Computed values

| Crystal | Symmetry | Method | Remark | Highest phonon wavenumber at q = 0 (without LO–TO splitting) [1/cm] |
|---|---|---|---|---|
| tetragonal ZrMnGe | I4/mmm | PET-OMat-S (machine-learned potential) | without LO-TO splitting | 284 |
| tetragonal FePd₈ | I4/mmm | DFT (PBEsol) | without LO-TO splitting | 220 |
| MgPbSSe | P-6m2 | DFT (PBEsol) | without LO-TO splitting | 345 |
| orthorhombic MgZr₃Pt₂PdAl₂ | Amm2 | DFT (PBEsol) | without LO-TO splitting | 326 |